DFT results

Crystal  Symmetry  Theory  Remark  Net moment [μB per atom]
PbFeO(BO3)  Pnma  AM05  in its own antiferromagnetic order  0.0
CePO4  P21/c  BLYP  -  0.2
C40 VSi<sub>2</sub>  -  HSE06+D3  -  0.1
hexagonal B2 Ce1 Co3  P6/mmm, hexagonal  r2SCAN+D3  -  0.0